Computed values

Calculations on orthorhombic MnN2 (manganese nitride) (space group C222) with r²SCAN yield a density of 3.51 g/cm^3, a decomposition energy ΔE_d (compound minus competing phases) of 413 meV/atom and a cohesive energy of the solid of 4.25 eV atom⁻¹.
With r²SCAN, we obtain for orthorhombic RbFe(OH)F3 (space group Pnma) a ΔE_f of -2.3 eV atom⁻¹.
Calculations on orthorhombic Li4CuZnO4 (lithium copper zinc oxide) (space group Pmm2) with r²SCAN (remark: the magnetic order is undecided) yield a net spin moment of 0.1 Bohr magnetons per atom.
With r2SCAN+U, we obtain for FeReO5 (space group C2/c) a net spin moment of 0.0 Bohr magnetons per atom.
Calculations on cubic GdAlF6 (gadolinium aluminum fluoride) (space group Fm-3m) with r²SCAN yield a mean atomic volume of 16 Å3/atom.
Calculations on La2AlCrO6 (space group Fm-3m) with r²SCAN yield a density of 6.69 g/cm^3, a decomposition energy ΔE_d (compound minus competing phases) of 21 meV/atom and a cohesive energy of the solid of 6.58 eV atom⁻¹.
Calculations on monoclinic RuP4H4 (space group C2/m) with r²SCAN yield a mean atomic volume of 12 Å3/atom.
With r2SCAN+rVV10, we obtain for U2O5 (space group Pbam) a bulk elastic modulus of 164 GPa.
With PBE, we obtain for monoclinic K2Mn2S3 (potassium manganese sulfide) (space group P2_1/m) a density of 2.56 g/cm^3, a decomposition energy ΔE_d (compound minus competing phases) of 6 meV/atom and a cohesive energy of the solid of 3.65 eV atom⁻¹.
With r2SCAN+U+rVV10, we obtain for alpha-sodium manganese dioxide a net spin moment of 0.0 Bohr magnetons per atom.
Calculations on LaMgBeH7 (space group P1) with r²SCAN yield a density of 3.06 g/cm^3, a decomposition energy ΔE_d (compound minus competing phases) of 41 meV/atom and a cohesive energy of the solid of 2.92 eV atom⁻¹.
Calculations on Pb4SeS3 (space group R-3m) with HSE06 yield a calculated band-gap energy of 0.8 eV.